Computed values

## Ti4NiP (space group P4/mcc)
r2SCAN results
volume per atom: 15 A^3/atom

## LiNbO3-type FeScO3 (space group R3c)
r2SCAN results
volume per atom: 11 A^3/atom

## AuGaSn (space group P4/nmm)
r2SCAN results
volume per atom: 22 A^3/atom

## Cs2HgZnF6 (space group R-3m)
r2SCAN results
volume per atom: 18 A^3/atom

## NaCuMn2O6 (space group P6_3/mcm)
r2SCAN results
volume per atom: 12 A^3/atom

## Gd5Bi3 (space group P6_3/mcm)
r2SCAN+rVV10 results
volume per atom: 30 A^3/atom

## NaMnTiF6 (space group P312)
r2SCAN results
volume per atom: 13 A^3/atom

## BeHCl (space group P2_1/c)
r2SCAN+rVV10 results
volume per atom: 15 A^3/atom